α-cristobalite SiO2(101) with 4.9 single silanols per nm², band of the O-H stretch of OH bonded to Hf (the 2nd highest in wavenumber of 3 such; one mode per cell) at the reacting site after the step O-Hf(NEtMe)(OH)2* + H2O → O-Hf(OH)3* + HNEtMe (earlier: Hf(NEtMe)4 binds at O-H and loses NEtMe as HNEtMe, then H2O replaces the grafted group's NEtMe with OH, releasing HNEtMe (twice)), 1.6 nm² cell
functional: rev-vdW-DF2
remark: the product may have lower forms
⟨d⟩ of the stretching bonds: 0.969 Å